Calculated properties

K4Si2As3P (Cm, #8) was studied in HSE06 (remark: doubtful: it includes the strain energy of another functional's geometry), where its E_mix (ref. K2SiP2 and K2SiAs2, both Ibam) equals 1.348 meV atom⁻¹.